compound & system & method & remark & mean shift in Zn 2p core-electron binding energy (ΔCEBE) across 11 sites where the atom is zinc, measured from that element's average in the defect-free film [eV] & lowest shift in Zn 2p core-electron binding energy (ΔCEBE) among 11 zinc sites, measured from the zinc mean in the defect-free film [eV] & Zn 2p core-level binding energy shift relative to the Zn average in the defect-free film (maximum over 11 sites where the atom is Zn) [eV] \\
\hline
InGaZnO4 in a low-density amorphous state at 5.53 g/cm³ & metal atom (of those within 4 Å) whose 1s level changes most at interstitial H (charge +1) & HSE06 ΔSCF on r2SCAN geometries & not checked against measurements; a learned potential made the glass; without the cell's charged background, about 0.2 eV higher per unit of positive charge; some sites aren't minima in HSE06; some sites include a lasting rearrangement of the glass & 0.32 & -0.26 & 0.68 \\